[DFT-r2SCAN] Hf2Zr3In [Pmc21]: mean Bader atomic volume of hafnium = 24.4 Å^3, mean Bader atomic volume of zirconium = 20.3 Å^3, mean Bader atomic volume of indium = 26.7 Å^3
[DFT-r2SCAN] Mg3Ir [Pnma]: bare Drude plasma energy = 4.15 eV, minimum unscreened plasma energy over polarizations = 3.99 eV, lowest plasmon energy = 13.18 eV, −ε_1/ε_2 at 633 nm = 0.28, total solar absorptance of an opaque surface = 37 %, visible transmittance T_vis at a film thickness of 10 nm = 25 %
[DFT-r2SCAN] Mg6AgZn5 [Cmmm]: ρ × λ (worst axis) = 11.2 ×10⁻¹⁶ Ω m²
[r2SCAN+U] Tl2BaWF8 [P-1]: average partial charge on thallium by Bader partitioning = 0.88 e, average partial charge on barium by Bader partitioning = 1.74 e, average partial charge on tungsten by Bader partitioning = 2.74 e, average partial charge on fluorine by Bader partitioning = -0.78 e